crystal & system & functional & remark & ΔE_B(Hf 4f7/2) relative to the substrate line [eV] \\
\hline
amorphous HfO2 with a surface OH density of 6.7 nm⁻² & surface Hf atom (bonded to 6 O, and to F of the adsorbate; 3.1 Å below the adsorbate-free surface's top heavy atom) beside intact adsorbed SiF4, coverage 0.84 per nm² & PBEsol ΔSCF on r2SCAN+rVV10 geometries & its lab check passed, but had no case like this; one small patch, and a learned potential made the glass; less sure for a transition metal in a compound & 0.67 \\